Simulation summary

Q: What does HSE06 ΔSCF on r²SCAN+rVV10 geometries give for a surface Ga atom (bonded to 3 O, and to C of the adsorbate; 1.8 Å below the adsorbate-free surface's top heavy atom) beside intact adsorbed CO on clean amorphous InGaZnO4 surface (adsorbed at an areal density of 0.86/nm²) (remark: its lab check passed, but had no case like this; one small patch, and a learned potential made the glass; its calibration, in a metal, may not carry over; a bond of the surface opens)?
A: The Ga 2p3/2 XPS binding energy referred to the vacuum level of the surface before adsorption and calibrated to a single measured peak is 1122.96 eV.